DFT results

With DD-RSH-CAM, we obtain for substitutional Si on the Ga site in luzonite Ga3AlAs4 (space group P-43m, #215) (an ordered alloy) (remark: a less sure level; may be too deep; this method missed its lab check) a trap level Et − Ev (+/0) of 1.86 eV and a donor ionization energy (+/0) of 0.03 eV. With DD-RSH-CAM, we obtain for K on Ce's site in ceria (CeO2) (space group Fm-3m) (remark: r2SCAN misplaces the host's 4f levels) a trap level Et − Ev (+/-) of 1.82 eV, a trap depth Ec − Et (+/-) of 3.31 eV, a trap level Et − Ev (-/3-) of 1.93 eV and a trap depth Ec − Et (-/3-) of 3.21 eV. With DD-r2SCAN, we obtain for substitutional Ag on the Hf site in HfZrO4 (space group Pc, #7) (net spin 1 μB at charge -2 and 0 μB at charge -3) a trap level Et − Ev (2-/3-) of 3.16 eV and a trap depth Ec − Et (2-/3-) of 3.17 eV. Calculations on a pair made of a vacancy on the As sublattice and substitutional Se on the As site in GaAs (net spin 1 μB at charge -1 and 0 μB at charge -2, in a metastable form at charge -1) with r2SCAN (remark: one charge is never the lowest (negative U); the same atoms are lower as another defect; it has rearranged away from the named sites; this method missed its lab check) yield a trap level Et − Ev (-/2-) of 0.46 eV and a trap depth Ec − Et (-/2-) of 0.49 eV. With HSE06, we obtain for a pair made of a vacancy on the Al sublattice and substitutional Sc on the Al site in AlN (in its lowest form at each charge) (remark: not checked against measurements) a trap level Et − Ev (-/2-) of 2.42 eV, a linear pressure coefficient of ε(-1/-2) − E_VBM of 7 meV/GPa and a pressure dependence of the (-1/-2) level depth below EC, d(EC − ET)/dP of 36 meV/GPa. Calculations on substitutional B on the O site in cubic La2O3 with HSE06 (remark: r2SCAN misplaces the host's 4f levels; a charge may not be stable; the host's gap may be too narrow) yield a trap level Et − Ev (2+/+) of 4.10 eV, a trap depth Ec − Et (2+/+) of 0.84 eV, a trap level Et − Ev (+/0) of 4.12 eV, a donor ionization energy (+/0) of 0.83 eV, an acceptor ionization energy (0/-) of 4.19 eV and a trap depth Ec − Et (0/-) of 0.75 eV. With HSE06, we obtain for a pair made of substitutional Si on the Ga site and substitutional Ca on the Ga site in GaN (in its lowest form at each charge) (remark: not checked against measurements) a trap level Et − Ev (+/0) of 0.22 eV, a linear pressure coefficient of ε(+1/0) − E_VBM of -4 meV/GPa and a pressure dependence of the (+1/0) level depth below EC, d(EC − ET)/dP of 42 meV/GPa. Calculations on substitutional Si on the Zn site in Zn4SeS3 (space group P-43m, #215) (an ordered alloy) with DD-RSH-CAM yield a trap level Et − Ev (2+/0) of 2.59 eV and a trap depth Ec − Et (2+/0) of 1.12 eV. Calculations on the Ni interstitial in cristobalite-like GeSe2 (space group I-42d, #122) with HSE06 (remark: a lower state may be missing; less sure for a partly filled d or f shell; a charge may not be stable; the host's gap may be too narrow; this method missed its lab check) yield a trap level Et − Ev (2+/+) of 0.22 eV and a trap depth Ec − Et (2+/+) of 2.22 eV. With r2SCAN with HSE06 band edges, we obtain for substitutional Mn on the Ga site in GaAl7N8 (space group Cm, #8) (an ordered alloy) (remark: less sure for a partly filled d or f shell; the host's gap may be too narrow; this method missed its lab check) a trap level Et − Ev (2+/+) of 1.15 eV, a trap depth Ec − Et (2+/+) of 4.08 eV, a trap level Et − Ev (+/0) of 1.75 eV, a donor ionization energy (+/0) of 3.48 eV, an acceptor ionization energy (0/-) of 2.63 eV and a trap depth Ec − Et (0/-) of 2.60 eV. With DD-RSH-CAM, we obtain for Pb on Cd's site in wurtzite CdS (space group P63mc) (remark: spin-orbit coupling matters here, and is left out) a trap level Et − Ev (2+/+) of 0.93 eV, a trap depth Ec − Et (2+/+) of 1.88 eV, a trap level Et − Ev (+/0) of 1.28 eV and a donor ionization energy (+/0) of 1.53 eV. Calculations on Mg on Hf's site next to Y on Hf's site in monoclinic HfO2 (space group P21/c) (in its lowest form at each charge) with DD-r2SCAN (remark: its two charges lie on unlike sites or axes; not checked against measurements) yield an acceptor ionization energy (0/-) of 1.42 eV, a linear pressure coefficient of ε(0/-1) − E_VBM of 5 meV/GPa and a pressure dependence of the (0/-1) level depth below EC, d(EC − ET)/dP of 3 meV/GPa.